First-principles data

[DFT (r2SCAN)] InPd₆Sr₂Ge (C2/m): interband ε2 averaged over 800–2500 nm = 26
[DFT (r2SCAN)] Cu₄RhNi₄ (I4/mmm): interband ε2 averaged over 800–2500 nm = 48
[DFT (r2SCAN)] Rh3InSnSe2 (R-3m): interband ε2 averaged over 800–2500 nm = 28
[DFT (r2SCAN)] Al₂Zn₂ScAc (P3̄m1): interband ε2 averaged over 800–2500 nm = 23